With PBEsol, we obtain for In3AuAs2Te2 (space group P-4m2) a formation energy of -0.17 eV/atom.
With HSE06, we obtain for A15 Nb3Te (remark: doubtful: it includes the strain energy of another functional's geometry) a formation energy of -0.31 eV/atom.